Calculated properties

## Ni4Pd2Pt3 in C2/m
HSE06 results
theoretical band gap: 0.00 eV

## Ba2MgNpO6 in Fm-3m
r2SCAN results
theoretical band gap: 2.34 eV

## Cs₂RbCr₂Br₇ in I4/mmm
HSE06 results
theoretical band gap: 0.12 eV

## Ca₆Ag₂In in Immm
r2SCAN results
theoretical band gap: 0.00 eV

## Na₂TlHoI₆ in R3
HSE06 results
remark: 4f levels left out
theoretical band gap: 3.83 eV

## K₂InMoF₆ in Pmmn
HSE06 results
theoretical band gap: 3.48 eV

## In3NpBr7 in Cm
r2SCAN+rVV10 results
theoretical band gap: 0.43 eV

## C₅H₁₃ClN₂O₂ in P2₁
HSE06 results
theoretical band gap: 6.68 eV

## Y2Pd2Al in C2/c
r2SCAN results
theoretical band gap: 0.00 eV

## RbPdHCl6 in P-1
r2SCAN+rVV10 results
theoretical band gap: 1.13 eV

## LiTlReCl₆ in P3̄1c
HSE06 results
theoretical band gap: 2.82 eV

## Ba₂Pd₂Ag₁₅ in R3̄m
r2SCAN results
theoretical band gap: 0.00 eV

## Li₃Y₂PuTe₆ in C2/m
HSE06 results
theoretical band gap: 1.57 eV

## Bi₂Cu₂Al₂S₃Cl₈ in P6₃/m
HSE06 results
theoretical band gap: 2.27 eV

## C₁₂H₁₆Cl₃N₈Ru in C2/c
HSE06 results
theoretical band gap: 2.06 eV

## SrPd(SO₄)₂ in R3̄
HSE06 results
theoretical band gap: 3.49 eV

## HgCdS₂ in Pna2₁
HSE06 results
theoretical band gap: 1.32 eV

## Sc₂Co₃Pd in P6₃/mmc
r2SCAN results
theoretical band gap: 0.00 eV

## LaCo₂SnN in Cmcm
HSE06 results
theoretical band gap: 0.00 eV

## K₃PtO₂ in Pnnm
HSE06 results
theoretical band gap: 1.76 eV

## hexagonal nickel selenide
HSE06 results
theoretical band gap: 1.16 eV

## Li₄PtCrO₆ in C2
r2SCAN results
theoretical band gap: 0.15 eV

## CaYRhPt in P4mm
r2SCAN results
theoretical band gap: 0.00 eV

## C22H18CuEr2N2O18 in P-1
HSE06 results
remark: 4f levels left out
theoretical band gap: 4.12 eV

## LaAgSn in P6₃mc
HSE06 results
theoretical band gap: 0.00 eV

## PbGe(PO₄)₂ in C2/c
HSE06 results
theoretical band gap: 5.89 eV

## β-mercuric chromate
HSE06 results
theoretical band gap: 2.74 eV

## Na₂InNpCl₈ in P1̄
HSE06 results
theoretical band gap: 2.43 eV

## CoFeF₆ in P1̄
HSE06 results
theoretical band gap: 3.86 eV

## K6VP4 in P63mc
HSE06 results
theoretical band gap: 0.00 eV

## Rb₂LiTiSb₂ in Ibam
HSE06 results
theoretical band gap: 1.46 eV

## FeRu₂Al₃ in P4/mmm
r2SCAN results
theoretical band gap: 0.00 eV